BEEF-vdW on rescaled rev-vdW-DF2 geometries predicts that O at a subsurface interstitial site of the Si-terminated hexagonal-phase MoSi₂(10-11) surface (1.4 O nm⁻², minimum-energy site for 2.15 Å ≤ depth ≤ 4.3 Å) (remark: the same calculation in rev-vdW-DF2 missed its lab check on pure metals) has a ΔE_abs of O vs. gas-phase H₂O − H₂ (negative = exothermic) of 2.53 eV and an energy relative to adsorbed O of 3.54 eV.
BEEF-vdW on rescaled rev-vdW-DF2 geometries gives interstitial H in the subsurface of ferromagnetic Ni(111) (2.1 H nm⁻², minimum-energy site for 2.15 Å ≤ depth ≤ 4.3 Å) a dissolution energy of hydrogen (reference: 0.5 H₂ gas, negative means exothermic) of 0.35 eV.
rev-vdW-DF2 predicts that subsurface interstitial B in stepped Ir(211) (1.4 B nm⁻², minimum-energy site for 2.15 Å ≤ depth ≤ 4.3 Å) (remark: this method missed its lab check on pure metals) has an E_abs(B) vs. BH₃(g) − 3/2 H₂(g) (exothermic if < 0) of -0.27 eV and an energy relative to adsorbed B of 1.88 eV.
r²SCAN+rVV10 on rescaled rev-vdW-DF2 geometries gives an interstitial C atom beneath the Mo(100) surface (1.3 C nm⁻², minimum-energy site for 2.15 Å ≤ depth ≤ 4.3 Å) (remark: the same calculation in rev-vdW-DF2 missed its lab check on pure metals) a C incorporation energy referenced to gaseous CH₄ minus 2 H₂ (negative means exothermic) of 2.31 eV and an energy relative to adsorbed C of 2.40 eV.
RPBE on rescaled rev-vdW-DF2 geometries gives interstitial Cl in the subsurface of Si-terminated TaSi₂(10-12) (1.0 chlorine atoms per nm², in the most stable of the sites lying up to 2.15 Å under the surface) (remark: the same calculation in rev-vdW-DF2 missed its lab check on pure metals; a host atom moved far off its site; metastable, as a structure with a displaced host atom lies over 1 eV lower) an energy of absorption per Cl atom from HCl gas, releasing ½ H₂ gas (negative for exothermic uptake) of 5.90 eV.
r²SCAN+rVV10 on rescaled rev-vdW-DF2 geometries predicts that B at a subsurface interstitial site of the Al/Co-terminated CoAl(110) surface (1.5 boron atoms per nm², in the most stable of the sites lying up to 2.15 Å under the surface) (remark: the same calculation in rev-vdW-DF2 missed its lab check on pure metals; the slab may have a lower magnetic state; run without spin, though it may be magnetic; a host atom moved far off its site) has an E_abs(B) vs. BH₃(g) − 3/2 H₂(g) (exothermic if < 0) of -0.31 eV and an energy relative to adsorbed B of 0.70 eV.
rev-vdW-DF2 predicts that interstitial F in the subsurface of ferromagnetic Co(0001) (2.1 F nm⁻², minimum-energy site for 2.15 Å ≤ depth ≤ 4.3 Å) (remark: this method missed its lab check on pure metals) has an energy of absorption per F atom from HF gas, releasing ½ H₂ gas (negative for exothermic uptake) of 4.03 eV and an energy relative to adsorbed F of 4.65 eV.
BEEF-vdW on rescaled rev-vdW-DF2 geometries gives subsurface interstitial Si under the Rh(110) surface (1.6 Si atoms/nm², most stable site 2.15 to 4.3 Å deep) (remark: the same calculation in rev-vdW-DF2 missed its lab check on pure metals; metastable, as a structure with a displaced host atom lies over 1 eV lower) an absorption energy (Si taken from solid Si, negative if exothermic) of 1.43 eV and an energy relative to adsorbed Si of 3.18 eV.
RPBE on rescaled rev-vdW-DF2 geometries predicts that an interstitial B atom beneath the Ru(10-11) surface (1.5 boron atoms per nm², in the most stable of the sites lying up to 2.15 Å under the surface) (remark: the same calculation in rev-vdW-DF2 missed its lab check on pure metals; a host atom moved far off its site) has an E_abs(B) vs. BH₃(g) − 3/2 H₂(g) (exothermic if < 0) of -0.63 eV and an energy relative to adsorbed B of 1.34 eV.
RPBE on rescaled rev-vdW-DF2 geometries predicts that Cl at a subsurface interstitial site of the Co/Si-terminated CoSi(100) surface (1.3 Cl nm⁻², minimum-energy site for 2.15 Å ≤ depth ≤ 4.3 Å) (remark: the same calculation in rev-vdW-DF2 missed its lab check on pure metals; the clean slab may be magnetic; metastable, as a structure with a displaced host atom lies over 1 eV lower) has an energy of absorption per Cl atom from HCl gas, releasing ½ H₂ gas (negative for exothermic uptake) of 8.84 eV.
BEEF-vdW on rescaled rev-vdW-DF2 geometries predicts that an interstitial H atom beneath the W(100) surface (1.2 hydrogen atoms per nm², in the most stable of the sites lying up to 2.15 Å under the surface) (remark: the same calculation in rev-vdW-DF2 missed its lab check on pure metals) has a dissolution energy of hydrogen (reference: 0.5 H₂ gas, negative means exothermic) of 0.94 eV and an energy relative to adsorbed H of 1.72 eV.
BEEF-vdW on rescaled rev-vdW-DF2 geometries gives N at a subsurface interstitial site of the Si-terminated C49-TiSi₂(021) surface (axes a < c < b, 1.2 N atoms/nm², most stable site up to 2.37 Å deep) (remark: the same calculation in rev-vdW-DF2 missed its lab check on pure metals; the real surface would probably be partly covered by its own adatoms) an E_abs(N) vs. NH₃(g) − 3/2 H₂(g) (exothermic if < 0) of 1.42 eV and an energy relative to adsorbed N of 1.73 eV.
rev-vdW-DF2 predicts that interstitial H in the subsurface of Al-terminated NiAl(100) (1.5 H nm⁻², minimum-energy site for 2.15 Å ≤ depth ≤ 4.3 Å) (remark: this method missed its lab check on pure metals; the clean slab may be magnetic) has a dissolution energy of hydrogen (reference: 0.5 H₂ gas, negative means exothermic) of 0.76 eV.
BEEF-vdW on rescaled rev-vdW-DF2 geometries predicts that an interstitial B atom beneath the Nb(110) surface (1.6 boron atoms per nm², in the most stable of the sites lying up to 2.15 Å under the surface) (remark: the same calculation in rev-vdW-DF2 missed its lab check on pure metals) has an E_abs(B) vs. BH₃(g) − 3/2 H₂(g) (exothermic if < 0) of -0.99 eV and an energy relative to adsorbed B of -0.30 eV.
r²SCAN+rVV10 on rescaled rev-vdW-DF2 geometries predicts that subsurface interstitial C under the N-terminated ε-TaN(10-11) surface (1.2 C atoms/nm², most stable site 2.15 to 4.3 Å deep) (remark: the same calculation in rev-vdW-DF2 missed its lab check on pure metals; metastable, as a structure with a displaced host atom lies lower) has a C incorporation energy referenced to gaseous CH₄ minus 2 H₂ (negative means exothermic) of 5.61 eV and an energy relative to adsorbed C of 3.71 eV.
RPBE on rescaled rev-vdW-DF2 geometries gives subsurface interstitial B under the Si-terminated PtSi(011) surface (axes b < a < c, 1.3 B atoms/nm², most stable site 2.37 to 4.73 Å deep) (remark: the same calculation in rev-vdW-DF2 missed its lab check on pure metals; a host atom moved far off its site) an E_abs(B) vs. BH₃(g) − 3/2 H₂(g) (exothermic if < 0) of 1.36 eV.
rev-vdW-DF2 gives an interstitial S atom beneath the Pd(111) surface (1.7 S nm⁻², minimum-energy site for 2.15 Å ≤ depth ≤ 4.3 Å) (remark: this method missed its lab check on pure metals) a ΔE_abs of S vs. gas-phase H₂S − H₂ (negative = exothermic) of 0.35 eV and an energy relative to adsorbed S of 2.27 eV.